Computed values

Crystal; Symmetry; System; Functional; Remark; Result
rock-salt MgO with 1 B and 1 Li on Mg sites in a 16-formula-unit supercell; -; most favorable arrangement found, cell and ions relaxed, space group Cm (No. 8), referred to pseudo-cubic axes a ≤ b ≤ c; PBEsol on r2SCAN+rVV10 geometries; not checked against measurements; "mean Z*aa(Li) 1.00 e; average Born effective charge of Li along the b axis 1.00 e; average Born effective charge of Li along the c axis 1.06 e; mean Z*aa(O) -1.93 e; average Born effective charge of O along the b axis -1.93 e; average Born effective charge of O along the c axis -1.93 e"
non-crystalline In-Ga oxide of metal composition In:Ga = 3:1; -; "Ga atom (bonded to 4 O; 2.99 Å from the defect) at an O vacancy (charge 0; the missing O was bonded to 3 In; nearest metals In at 1.6 Å, In at 2.2 Å, In at 2.6 Å, In at 2.8 Å and Ga at 3.0 Å)"; r2SCAN; "not checked against measurements; a learned potential made the glass; with the core hole its sign may differ"; "ΔEB(Ga 1s, initial state) with respect to the pristine-film Ga average 0.05 eV; initial-state Ga 1s core-level shift (CLS) from the same atom's binding energy in the pristine structure 0.00 eV"
non-crystalline Ga-Zn oxide of metal composition Ga:Zn = 1:5; -; O atom (neighbours Ga at 1.82 Å (which has 4 O), Zn at 1.97 Å (4 O), Zn at 2.04 Å (4 O), Zn at 2.07 Å (4 O)), quenched structure 5, no defects, broadening of 1 eV, energy axis shifted so the ZnO peak matches experiment; r2SCAN with half a core hole; "not checked against measurements; a learned potential made the glass"; σ_abs at the only O K-edge peak 1.49 Mb
interstitial oxygen near the interface between HfO₂ and Ge(001); -; 0.5 Å into the Ge from interface 1, the upper (001) face of Ge against HfO2, bonded to 2 Ge at charge +2, bonded to 1 Ge + 1 Hf at charge -2; r2SCAN; "one site in one model; includes a wider rearrangement of the stack; the defect moves or rebonds away from this site; not converged with the cell's size; its depth differs with its charge; the same calculation in HSE06 missed its lab check"; "spacing of the (q/q−1) and (q+1/q) charge transition levels, U_eff = ε(q/q−1) − ε(q+1/q), at q = 0 1.55 eV; spacing of the (q/q−1) and (q+1/q) charge transition levels, U_eff = ε(q/q−1) − ε(q+1/q), at q = -1 -1.23 eV"
perovskite-phase KTaO₃; -; (110) film at +2% biaxial strain, space group Cmm2, pseudocubic axes a ≤ b; PBEsol on r2SCAN+rVV10 geometries; not checked against measurements; "mean Z*aa(O) -3.25 e; average Born effective charge of O along the b axis -3.25 e; average Born effective charge of O along the c axis -2.95 e"
gaseous GeHBr3; -; name: tribromogermane; binary-encounter-Bethe (BEB) theory on G0W0 levels//ωB97X-D3(BJ); not checked against measurements; peak position of the electron-impact ionization cross section 60 eV
bare Ru(0001); -; Si atom (bonded to 2 H and 2 N) of intact adsorbed SiH2(NEt2)2, coverage 0.63 per nm²; PBEsol ΔSCF on r2SCAN+rVV10 geometries; "not checked against measurements; at best metastable, as a reacted form is lower; a charge-transfer final state, so the main line may lie higher"; core-level Si 2p3/2 binding-energy shift (relative to Si bonded to 2 H and 2 N in gaseous SiH2(NEt2)2, after adding the adsorbate-free surface's work function) 0.08 eV
monoclinic HfO2; P21/c; Sn on Hf's site next to interstitial H, net spin 0 μB at charge -1 and 1 μB at charge -2, in a metastable form at charge -2; HISS; "one charge is never the lowest (negative U); the pair isn't bound at some charges; the host also self-traps holes; such values missed their lab check"; emission FWHM at 0 K for hole capture in charge state -2 0.64 eV
TiSi₂ (Strukturbericht C54), (113) twin boundary, Mo on Si site; -; boundary solute density of one atom per 0.72 nm², a, b and c assigned from shortest to longest axis; r2SCAN; not checked against measurements; E_seg at the most stable segregation site, relative to a substitutional site in bulk TiSi₂ (negative if bound) -1.92 eV
4H-carborundum; -; Sc-vacancy pair (Sc_Si–V_C), at the h site of C and the k site of Si, spin moment 0 μB in charge state +1 and 1 μB in charge state 0; HSE06; such values missed their lab check; "emission bandwidth at 0 K for electron capture by a center of charge +1 0.37 eV; emission FWHM at 0 K for hole capture in charge state 0 0.39 eV"
monoclinic indium gallium zinc oxide (InGaZnO₄); #10; substitutional Tc on the Ga site, Ga and Zn ordered in rows, charge +1, spin 3/2, about Cs symmetry, nucleus: O with 1 Ga at 1.87 Å, 1 Tc at 1.96 Å and 1 Zn at 2.05 Å, 1.96 Å from the atom with the most spin, mean of 2 alike; HSE06; -; integrated p spin density inside the atomic PAW sphere 0.074 electrons
gas-phase dissociation BMe2(tBu) → BMe(tBu) + CH3; -; -; ωB97M-V//ωB97X-D3(BJ); not checked against measurements; 0 K bond dissociation energy 4.49 eV
m-zirconium oxide; -; Sr-Ta pair (Sr_Zr–Ta_Zr), charge 0, spin 1/2, about C1 symmetry, nucleus: Zr with 7 O at 2.04 to 2.24 Å, 3.13 Å from the atom with the most spin; DD-PBE0 on HSE06 geometries; "this charge is never the stable one; the isotropic part lacks core polarization"; ⁹¹Zr anisotropic hyperfine coupling constant b (A∥ = a + 2b) 0.16 MHz
p(2×2)-reconstructed Si(100) (initially bare, buckled dimers) after an uptake of 13.5 F atoms nm⁻²; -; one impact of a neutral 5 eV H atom, incident normal to the surface, aimed at a point 0.1 Å from the highest Si atom, on a line 1.30 Å from F 0.8 Å above the top and 1.50 Å from F 0.6 Å above the top, slab at 0 K, at the time of maximum force acting on the projectile; RPBE on r2SCAN geometries; "not checked against measurements; one trajectory, not a mean"; potential energy relative to the slab at rest and the projectile at infinity 4.30 eV
the aqueous oxidation of the Ga-As bond of Ga(OH)2(H2O)-AsH2 (a cluster model of GaAs) by H2O2; -; 6 further explicit waters, etchant at 1 mol/L, multistep oxidation; ωB97M-V/SMD//B3LYP-D4; "this method missed its lab check; probably too high, as this functional overestimates saddles with a long O-O bond; the metal has fewer neighbors than in many solids, so may react far more easily than its film; the metal may hold too few waters; ωB97M-V's barriers on metals are below measured ones"; "ΔG‡ at 25 °C (maximum rise in G from the reactants or any prior minimum) 116.8 kJ/mol; log10 of the per-bond transition state theory rate in s⁻¹ at 25 °C in 1 M etchant -7.7"
hexagonal aluminium nitride (AlN); #186; cleavage fracture on a (10-10) plane decorated with Ge_Al substitutional defects, WZ phase, Ge coverage of the plane 1.62 nm⁻² = 1 per 4 primitive surface cells, cell charge q = 0, interlayer distance at the cut 1.79 Å, both surfaces Al–N terminated; r2SCAN; on a k-mesh that may miss the band edges; "calculated Eg (rigid opening δ = 0.25 Å) 0.72 eV; calculated Eg (rigid opening δ = 0.45 Å) 0.82 eV; calculated Eg (rigid opening δ = 0.65 Å) 0.88 eV; calculated Eg (rigid opening δ = 0.9 Å) 0.92 eV; calculated Eg (rigid opening δ = 1.4 Å) 0.92 eV; calculated Eg (rigid opening δ = 2.2 Å) 0.93 eV"
(110) face of bare tantalum; -; ordered monolayer of the alkyne C20H38 (R-C≡CH → RCC* + ½ H2, R = octadecyl), surface density 3.72 molecules per nm², 2 in each cell; rev-vdW-DF2; -; "tail gauche bond count 0 per cell; avg. no. of bonds to substrate 6 per molecule; average C–Ta bond length (molecule–surface) 2.24 angstrom"
α-cristobalite SiO2(101) with 4.9 single silanols per nm²; -; "C atom (in C6H16O4V; bonded to 3 H and C; one of 4 alike) of the adsorbed product of the step O-VO(OiPr)2* + H2O → O-V(OH)2(OiPr)2* (earlier: VO(OiPr)3 binds at O-H and loses OiPr as iPrOH), coverage 0.61 per nm²"; HSE06 ΔSCF on r2SCAN+rVV10 geometries; "not checked against measurements; the product may have lower forms"; core-level C 1s binding-energy shift (relative to C bonded to 3 H and C in gaseous VO(OiPr)3) -0.18 eV
O vacancy with 2 F atoms added near the interface between Si₄O₅N₂ and Si(001); -; in the silicon, 0.6 Å away from interface 2; r2SCAN; "one site in one model; a nearby site is lower; a lower state of another sort isn't counted; not checked against measurements"; "passivation reaction energy ΔEr (products minus reactants, F₂ molecules as the atom reservoir, EF at mid-gap of Si) -7.73 eV; passivation reaction energy (negative if exothermic) from 2 HF, releasing H2 (Fermi level at mid-gap of Si) -2.09 eV"
non-crystalline In-Ga oxide of metal composition In:Ga = 1:5; -; "O atom (bonded to 3 Ga; 3.27 Å from the defect) at interstitial H (charge +1; as a hydroxyl; nearest metals Ga at 2.5 Å, In at 2.6 Å, Ga at 2.6 Å, Ga at 2.7 Å and In at 2.8 Å)"; r2SCAN; "not checked against measurements; a learned potential made the glass; without the cell's charged background, about 0.2 eV higher per unit of positive charge; with the core hole its sign may differ"; "ΔEB(O 1s, initial state) with respect to the pristine-film O average 0.32 eV; initial-state O 1s core-level shift (CLS) from the same atom's binding energy in the pristine structure 0.37 eV"
HfO₂/SiO₂ dielectric stack on the (001) surface of Si₀.₅Ge₀.₅ constrained in plane to the Si lattice constant; -; "O atom (bonded to 2 Si at 1.62 to 1.64 Å with an angle of 150°; 2.0 Å from the defect's centre; at the Si0.5Ge0.5/SiO2 interface at the channel's lower face) at a Si dangling bond (backed by one Ge, one O and one Si) with added F (charge 0; 0.2 Å into the amorphous SiO2 from the Si0.5Ge0.5/SiO2 interface at the channel's lower face) in a stack"; HSE06 ΔSCF; "atoms' shifts narrowly missed their lab check; one small model of the interface; the alloy is an ordered stand-in"; O 1s binding energy shift with respect to the same atom without the defect 0.15 eV
corundum (aluminium oxide); -; La-Cu pair (La_Al–Cuᵢ), charge +3, spin 1, about C1 symmetry, nucleus: O with 1 Cu at 1.92 Å and 4 Al at 1.93 to 2.14 Å, 1.92 Å from the atom with the most spin; HSE06; -; "Fermi contact hyperfine coupling a_iso of ¹⁷O -18.5 MHz; axial component of the ¹⁷O hyperfine tensor, (A∥ − A_iso)/2 -14.4 MHz; N↑ − N↓ in the atom's Voronoi cell 0.151 electrons; s-orbital spin population in the atom's PAW sphere 0.005 electrons; integrated p spin density inside the atomic PAW sphere 0.133 electrons"
SiO2 on Si(001) (model 3); -; "O atom (bonded to 2 Si at 1.62 to 1.63 Å with an angle of 146°; 2.3 Å from the defect's centre; 4.5 Å into the amorphous SiO2 from the interface) at an O vacancy (charge 0; 5.6 Å into the amorphous SiO2 from the interface) in a stack"; r2SCAN ΔSCF on HSE06 geometries; "atoms' shifts narrowly missed their lab check; one small model of the interface"; O 1s binding energy shift with respect to the same atom without the defect -0.08 eV
loss of one F atom from adsorbed SiCl₂F to the Si/Ti-terminated Ti₅Si₃(0001) surface, leaving SiCl₂* and F*; -; -; r2SCAN+rVV10//rev-vdW-DF2; "not checked against measurements; run without spin, with rev-vdW-DF2's change with spin added; the program warned about an electronic state"; energy of reaction with all species adsorbed separately -1.17 eV
amorphous In-Zn oxide (In:Zn = 1:2); -; mean spectrum of 8 random O atoms, defect-free, quenched sample 1, 1 eV broadening, energy scale calibrated to ZnO's measured peak; LAK with a full core hole on r2SCAN geometries; "such values missed their lab check; a learned potential made the glass"; "E_onset (O K-edge, σ = 0.25 Mb) 531.55 eV; intensity-weighted mean energy of the O K-edge absorption (528–548 eV) 538.34 eV; photon energy of the 1st of 2 absorption maxima at the oxygen K edge 534.1 eV; O K-edge XAS peak position (peak 2 of 2) 537.0 eV"
magnesium monoxide (MgO); -; Sc-Ti pair (Sc_Mg–Ti_Mg), charge 0, spin 3/2, about C2v symmetry, nucleus: O with 4 Mg at 2.01 to 2.14 Å, 1 Sc at 2.12 Å and 1 Ti at 2.17 Å, 2.17 Å from the atom with the most spin, mean of 2 alike; PBEsol on HSE06 geometries; -; "Fermi contact hyperfine coupling a_iso of ¹⁷O 2.18 MHz; axial component of the ¹⁷O hyperfine tensor, (A∥ − A_iso)/2 1.50 MHz; electric quadrupole interaction constant eQV_zz/h of O-17 0.60 MHz; N↑ − N↓ in the atom's Voronoi cell 0.088 electrons"
reaction Co(CH3C(O)CHC(CH2)O)(acac)2* → Co(acac)2* + CH3C(O)CHC(CH2)O* on Al/Co-terminated CoAl(110); -; acac: acetylacetonate; harmonic transition-state theory on RPBE//rev-vdW-DF2; "the program warned about an electronic state; close to its periodic image, so may depend on the cell's size; no saddle was found on the path"; log10 of the site-normalized backward rate constant in s⁻¹ at unit coverages, 300 °C 0.8
the aqueous cleavage of the Si-N bond of Si(OSiH3)(NH2)2-NHSiH3 (a cluster model of silicon oxynitride) by HF with H3PO4; -; 3 further explicit waters, etchant at 1 mol/L, its parts already together, an alternative to the lowest path found, associative path; PBE0-D3(BJ)/SMD//B3LYP-D4; "this method missed its lab check; ωB97M-V's Si-N barriers are far below those from measured etch rates"; ΔG‡ at 25 °C (maximum rise in G from the reactants or any prior minimum) 47.4 kJ/mol
gaseous Cu(acac)(py)⁻; -; doublet, anion of: (acetylacetonato)(pyridine)copper; ωB97X-D3(BJ); -; "Hirshfeld charge of the copper atom 0.32 e; Hirshfeld charge on the 2,4-pentanedionato ligand -0.62 e; summed Hirshfeld atomic charges of the pyridine ligand -0.70 e; unpaired spin population on copper from Hirshfeld analysis 0.03; sum of Hirshfeld atomic spin populations over the acac ligand 0.00; Hirshfeld spin density on py 0.97"
RhAl; Pm-3m; in tension along [110], other stresses relaxed; r2SCAN; past the first instability in r2SCAN; "lowest vibrational frequency of a small supercell strained 10% in tension (rigid translations removed, imaginary shown as negative) 2.60 THz; lowest vibrational frequency of a small supercell strained 12.5% in tension (rigid translations removed, imaginary shown as negative) 2.16 THz; lowest vibrational frequency of a small supercell strained 20% in tension (rigid translations removed, imaginary shown as negative) -3.56 THz"
zinc blende Al0.67Sc0.33N with Ca on 4.17% of the cation sites and Hf on 4.17% of the cation sites; -; stress-free, one quasi-random Al28Sc16Hf2Ca2N48 cell; r2SCAN+rVV10; -; "Al effective coordination number 4.0; mean bond length of aluminum atoms 1.918 angstrom; Sc effective coordination number 4.0; mean bond length of scandium atoms 2.076 angstrom; Ca effective coordination number 4.0; mean bond length of calcium atoms 2.259 angstrom"
aqueous cleavage of the Sn-O bond of Sn(CH3)(OH)2-OSn(OH)2CH3 (a cluster model of a tin-oxo resist) by acetic acid; -; with 3 extra explicit water molecules and 1 M etchant, route where the new group first attaches to the metal; ωB97M-V/SMD//B3LYP-D4; "this method missed its lab check; includes the metal's uptake of water; the metal may hold too few waters; forms with a further bridge, which can be much lower, were left out"; relative electronic energy of the pre-reactive complex (separated reactants set to zero) -91.3 kJ/mol